At the revTPSS level, tetragonal MoB shows a density of states within about 0.2 eV of the Fermi level of 0.329 states/eV per atom.

According to SevenNet-l3i5 (machine-learned potential), CdCu2O3 (P3m1) (+0.8% biaxial strain in the (0001) plane) has an energy relative to the unstrained cell of 0.809 meV/atom and a mean in-plane stress, positive in tension of 1.212 GPa.

At the GGA-PBEsol level, a nanosheet of ordered AlSe0.5S0.5 shows a lowest optical phonon at the zone centre (negative if imaginary) of 69.39 cm⁻¹.

At the MACE-MPA-0 (machine-learned potential) level, Hf1 O8 Ti1 Zr2 (P2) (under +1.5% shear between [010] and [001]) shows an energy relative to the unstrained cell of 0.380 meV/atom and a shear stress of 0.584 GPa.